First-principles data

Formula & Space group & Method & K0 [GPa] \\
\hline
Mg2NbN3 & C2/c & r2SCAN & 155 \\
Rb2Cr2US6 & C2/m & r2SCAN+rVV10 & 45 \\
NiC2N4H2 & Pnnm & r2SCAN & 36 \\
Sr8Bi5Te & I-4 & r2SCAN+rVV10 & 33 \\
NdMnPO & P4/nmm & r2SCAN & 81 \\
Ni5S4 & I-42m & r2SCAN & 118 \\
TeSe2 & P2 & r2SCAN+rVV10 & 21 \\
Na2Mg3(SO4)3(OH)2·4H2O & Cmc21 & r2SCAN & 17 \\
SrAgAl2 & Cmcm & r2SCAN & 48 \\
BaSrCuS3 & Cmcm & r2SCAN+rVV10 & 36 \\
SrPd & Pnma & r2SCAN & 44 \\
Ru4Rh4Pt & I4/mmm & r2SCAN & 302 \\
YMn5Al7 & Cm & r2SCAN & 88 \\
ScCo4Ga3 & P4/mmm & r2SCAN & 149 \\
La5Ir3Ga2 & I213 & r2SCAN & 78 \\
Ce(H2PO2)3·H2O & P-1 & r2SCAN+rVV10 & 27 \\
Hf6MnSn2 & P-62m & r2SCAN & 111 \\
FePd6In & P4/mmm & r2SCAN & 171 \\
Hf2ZrC3 & P-3m1 & r2SCAN & 240 \\
Ag2TiTe3O12 & C2/m & r2SCAN & 133 \\
Y3Pd3InAl2 & Amm2 & r2SCAN & 99 \\
Ti3IrSe6 & R-3 & r2SCAN & 79 \\
La8GaAl2 & C2/m & r2SCAN & 38 \\
Y3Cu4Ge2 & P-62m & r2SCAN & 95 \\